DFT results

Crystal & Symmetry & Theory & NN P–S separation [Å] & NN Cu–S separation [Å] & NN Na–S separation [Å] \\
\hline
tetragonal CuNa$_2$PS$_4$ & No. 82 & r2SCAN & 2.06 & 2.29 & 2.73 \\